DFT results

formula, symmetry, theory, bulk elastic modulus [GPa]
LiSiNO, R3m, SevenNet-l3i5 (machine-learned potential), 122
HfTaNbC3, P3m1, PET-MAD-S 1.6 (machine-learned potential), 249
HfSe, P-6m2, PET-OMAD-S (machine-learned potential), 137
Ba2AlTaO6, Fm-3m, PBEsol, 176